Task: estimate the r2SCAN+rVV10 result for a loss peak (mostly the Si-O stretch of O bonded to Hf and Si) in the infrared difference spectrum (after less before, reacting groups only, field normal to the surface, 20 cm-1 line width) of the step O-HfCl3* + H2 → O-HfHCl2* + HCl (earlier: HfCl4 binds at O-H and loses Cl as HCl) on α-cristobalite SiO2(101) with 4.9 single silanols per nm² (1.6 nm² cell) (remark: such values missed their lab check in r2SCAN+rVV10; the product may have lower forms).
Answer: harmonic vibrational frequency 1026 cm-1